Calculated properties

Formula & Case & Theory & Remark & Result \\
\hline
amorphous multicomponent oxide with In, Ga and Zn cations in a mole ratio of 3:2:1 & O atom (neighbours Ga at 1.84 Å (which has 4 O), Ga at 1.92 Å (5 O), In at 2.08 Å (6 O)), no defects, quench #3, broadening = 1 eV, energy calibrated to expt. ZnO peak & r²SCAN with half a core hole & not checked against measurements; a learned potential made the glass & O K-edge XANES peak height (absolute cross section, peak 1 of 3) 0.93 Mb; X-ray absorption cross-section σ at the 2nd of 3 O K-edge peaks 1.01 Mb; O K-edge XAS peak height (absolute cross section, 3rd of 3 peaks) 0.89 Mb \\
amorphous Ga2O3 & O atom (neighbours Ga at 1.84 Å (which has 4 O), Ga at 1.85 Å (4 O), Ga at 2.13 Å (5 O)), defect-free, quenched sample 7, 1 eV broadening, energy scale calibrated to ZnO's measured peak & r²SCAN with half a core hole & not checked against measurements; a learned potential made the glass & O K-edge XANES peak height (absolute cross section, peak 1 of 4) 1.04 Mb; X-ray absorption cross-section σ at the 2nd of 4 O K-edge peaks 1.03 Mb; O K-edge XAS peak height (absolute cross section, 3rd of 4 peaks) 0.98 Mb; O K-edge absorption cross section at the 4th of 4 peaks 0.54 Mb \\
InGaZnO$_{4}$ quenched into the amorphous state at 270 K ps⁻¹ & O atom (neighbours Ga at 1.86 Å (which has 5 O), Ga at 1.86 Å (3 O), Ga at 2.16 Å (5 O); 3.13 Å from the defect) at an O vacancy (charge 0; the missing O was bonded to 1 In and 2 Ga; nearest metals Ga at 1.4 Å, Ga at 1.5 Å, In at 2.3 Å, In at 3.3 Å and In at 3.7 Å), convolved with a 1 eV broadening function, energies calibrated on the observed peak of ZnO & r²SCAN with half a core hole & not checked against measurements; a learned potential made the glass; includes a lasting rearrangement of the glass & O K-edge XANES peak height (absolute cross section, peak 1 of 2) 0.99 Mb; X-ray absorption cross-section σ at the 2nd of 2 O K-edge peaks 1.16 Mb \\
amorphous In-Ga-O with In:Ga = 2:1 & O atom (neighbours In at 2.09 Å (which has 6 O), In at 2.12 Å (6 O), In at 2.16 Å (6 O)), no defects, quench #3, broadening = 1 eV, energy calibrated to expt. ZnO peak & r²SCAN with a full core hole & not checked against measurements; a learned potential made the glass & O K-edge XANES peak height (absolute cross section, peak 1 of 3) 1.18 Mb; X-ray absorption cross-section σ at the 2nd of 3 O K-edge peaks 0.69 Mb; O K-edge XAS peak height (absolute cross section, 3rd of 3 peaks) 0.71 Mb \\